{"formula": "ZnSiS3", "sg": "R3m", "xc": "PBEsol", "remark": "doubtful: it includes the strain energy of another functional's geometry", "ΔHf [eV atom⁻¹]": -0.5}
{"formula": "rock-salt ZnO (110)", "case": "film thickness 10.7 Å", "xc": "MACE-MPA-0+D3(BJ) (machine-learned potential)", "specific surface energy [J m-2]": 1.8}
{"formula": "Hf3 S4 Se2", "sg": "Cm, monoclinic", "case": "2D form, number of layers: 2", "xc": "PBE+D3(BJ)", "remark": "doubtful", "average electron effective mass [mₑ]": 0.40}
{"formula": "CuAlNCl", "sg": "P3m1", "case": "(11-20) surface, 6.5 Å film", "xc": "PBE+D3", "electron affinity χ [eV]": 3.6}